PbBi2CdO6 [R3], at 300 K | DFT-r2SCAN | phonon frequency below which 50% of the heat is carried: 38 cm^-1 | phonon frequency below which 90% of the heat is carried: 122 cm^-1
half-Heusler TmNiBi, at 600 K | DFT-r2SCAN | phonon frequency below which 50% of the heat is carried: 63 cm^-1 | phonon frequency below which 90% of the heat is carried: 116 cm^-1
BaIn2Te2S2 [Cccm, No. 66], at 300 K | r²SCAN+rVV10 | phonon frequency below which 50% of the heat is carried: 31 cm^-1 | phonon frequency below which 90% of the heat is carried: 99 cm^-1
Zn2OSe [I-42d, No. 122], at 300 K | DFT-r2SCAN | phonon frequency below which 50% of the heat is carried: 49 cm^-1 | phonon frequency below which 90% of the heat is carried: 112 cm^-1
BaMnSbF [P4/nmm, No. 129], at 300 K | r²SCAN+rVV10 | phonon frequency below which 50% of the heat is carried: 49 cm^-1 | phonon frequency below which 90% of the heat is carried: 91 cm^-1
lithium closo-decaborate [P6422, No. 181], at 300 K | DFT-r2SCAN | phonon frequency below which 50% of the heat is carried: 50 cm^-1 | phonon frequency below which 90% of the heat is carried: 87 cm^-1
AgCoRhF6 [P312, No. 149], at 300 K | r²SCAN+U | phonon frequency below which 50% of the heat is carried: 49 cm^-1 | phonon frequency below which 90% of the heat is carried: 176 cm^-1
K2CdCr2O8·2H2O [P-1, No. 2], at 300 K | DFT-r2SCAN | phonon frequency below which 50% of the heat is carried: 45 cm^-1 | phonon frequency below which 90% of the heat is carried: 135 cm^-1
Sr2FeO3 [Immm, No. 71], at 300 K | r²SCAN+U | phonon frequency below which 50% of the heat is carried: 78 cm^-1 | phonon frequency below which 90% of the heat is carried: 215 cm^-1
FeAs3O9 [Cc, No. 9], at 600 K | r²SCAN+U | phonon frequency below which 50% of the heat is carried: 42 cm^-1 | phonon frequency below which 90% of the heat is carried: 164 cm^-1
SrGaTaO5 [C2/c, No. 15], at 600 K | DFT-r2SCAN | phonon frequency below which 50% of the heat is carried: 54 cm^-1 | phonon frequency below which 90% of the heat is carried: 333 cm^-1
Co2TeO6 [P42/mnm, No. 136], at 300 K | r²SCAN+U | phonon frequency below which 50% of the heat is carried: 118 cm^-1 | phonon frequency below which 90% of the heat is carried: 251 cm^-1
AgMnSnS4 [Imma, No. 74], at 300 K | DFT-r2SCAN | phonon frequency below which 50% of the heat is carried: 35 cm^-1 | phonon frequency below which 90% of the heat is carried: 149 cm^-1
α-potassium holmium double tungstate, at 600 K | DFT-r2SCAN | phonon frequency below which 50% of the heat is carried: 58 cm^-1 | phonon frequency below which 90% of the heat is carried: 450 cm^-1
Cu11V6O26 [P-1, No. 2], at 600 K | DFT-r2SCAN | phonon frequency below which 50% of the heat is carried: 44 cm^-1 | phonon frequency below which 90% of the heat is carried: 227 cm^-1
SrGa2Se2S2 [Cccm, No. 66], at 600 K | r²SCAN+rVV10 | phonon frequency below which 50% of the heat is carried: 41 cm^-1 | phonon frequency below which 90% of the heat is carried: 137 cm^-1
CuSc5S8 [F-43m, No. 216], at 300 K | DFT-r2SCAN | phonon frequency below which 50% of the heat is carried: 44 cm^-1 | phonon frequency below which 90% of the heat is carried: 131 cm^-1
Sr2ZnPN [P21/m], at 600 K | DFT-r2SCAN | phonon frequency below which 50% of the heat is carried: 55 cm^-1 | phonon frequency below which 90% of the heat is carried: 139 cm^-1
In6IrO12 [R-3, No. 148], at 600 K | DFT-r2SCAN | phonon frequency below which 50% of the heat is carried: 45 cm^-1 | phonon frequency below which 90% of the heat is carried: 190 cm^-1
sodium monophosphide [P212121, No. 19], at 300 K | DFT-r2SCAN | phonon frequency below which 50% of the heat is carried: 44 cm^-1 | phonon frequency below which 90% of the heat is carried: 143 cm^-1
InS [R3m], at 300 K | r²SCAN+rVV10 | phonon frequency below which 50% of the heat is carried: 50 cm^-1 | phonon frequency below which 90% of the heat is carried: 91 cm^-1
LaZnAsO [R-3m], at 600 K | DFT-r2SCAN | phonon frequency below which 50% of the heat is carried: 48 cm^-1 | phonon frequency below which 90% of the heat is carried: 106 cm^-1
Mg2SiSe4 [Pnma, No. 62], at 600 K | DFT-r2SCAN | phonon frequency below which 50% of the heat is carried: 46 cm^-1 | phonon frequency below which 90% of the heat is carried: 108 cm^-1
ScIn2S4 [Imma, No. 74], at 300 K | DFT-r2SCAN | phonon frequency below which 50% of the heat is carried: 36 cm^-1 | phonon frequency below which 90% of the heat is carried: 155 cm^-1